{"compound": "Sr4O3", "space_group": "R-3m", "system": "spin-orbit: if heavy", "method": "DFT-r2SCAN", "r2SCAN resistivity of a square wire of width 8 nm at room temperature, including any spin-orbit correction [micro-ohm cm]": 61.3}